Calculated properties

At the PBEsol on HSE06 geometries level, an oxygen self-interstitial in hafnium oxide in No. 29 (charge -1, spin 1/2, about C1 symmetry, nucleus: O with 3 Hf at 2.01 to 2.22 Å, 3.93 Å from the atom with the most spin) (remark: this charge is never the stable one; the electron may be partly the host's own) shows a Fermi contact hyperfine coupling a<sub>iso</sub> of ¹⁷O of -1.54 MHz, an A<sub>dip</sub>(¹⁷O) (A∥ = A<sub>iso</sub> + 2A_dip) of -4.95 MHz, a ¹⁷O quadrupolar coupling constant C<sub>Q</sub> of 1.69 MHz and a spin density integrated over the atom's Voronoi cell of 0.029 electrons.
At the DD-PBE0 on HSE06 geometries level, boron at the silicon position in quartz (silica) in No. 154 (charge +1, spin 1, about C2 symmetry, nucleus: O with 2 Si at 1.60 to 1.62 Å, 3.49 Å from the atom with the most spin, mean of 2 alike) (remark: a lower, rearranged state exists; HSE06, which gave the structure, may spread the hole too far) shows a Fermi contact hyperfine coupling a<sub>iso</sub> of ¹⁷O of -1.94 MHz, an A<sub>dip</sub>(¹⁷O) (A∥ = A<sub>iso</sub> + 2A_dip) of -1.23 MHz, a ¹⁷O quadrupolar coupling constant C<sub>Q</sub> of -5.57 MHz and a spin density integrated over the atom's Voronoi cell of 0.011 electrons.